DFT results

1. orthorhombic Cu9NiPt2 (space group Cmmm, #65), neutral Cu monovacancy (site 3 of 4), 24-atom cell: DFT-HSE06 near-Fermi-level density of states (DOS, window half-width ≈ 0.4 eV) 0.287 states/eV per atom
2. MgCuSb (space group Cmc21), Se substituting for Sb, 1 in 8: DFT-r2SCAN near-Fermi-level density of states (DOS, window half-width ≈ 0.4 eV) 0.163 states/eV per atom
3. monoclinic Pd25Nb9Ge2 (space group C2, #5), far pair: r2SCAN+rVV10 near-Fermi-level density of states (DOS, window half-width ≈ 0.4 eV) 0.563 states/eV per atom, binding energy E_b of the defect pair (negative for attraction) 0.941 eV
4. Ru8BeSn15 (space group Imm2): WC near-Fermi-level density of states (DOS, window half-width ≈ 0.4 eV) 0.648 states/eV per atom
5. monoclinic Ga4PtY (space group P21/m, #11): vdW-DF2 near-Fermi-level density of states (DOS, window half-width ≈ 0.4 eV) 0.298 states/eV per atom
6. NbWMo2Si8 (space group I4/mmm): DFT (LDA) near-Fermi-level density of states (DOS, window half-width ≈ 0.4 eV) 0.236 states/eV per atom
7. monoclinic In5ZnTe8 (space group C2, #5), neutral F interstitial, 28-atom cell: r2SCAN+D3(BJ) near-Fermi-level density of states (DOS, window half-width ≈ 0.4 eV) 0.288 states/eV per atom
8. BaAu4Bi (space group F-43m), Ga substituting for Au, 1 in 16: optPBE-vdW near-Fermi-level density of states (DOS, window half-width ≈ 0.4 eV) 0.285 states/eV per atom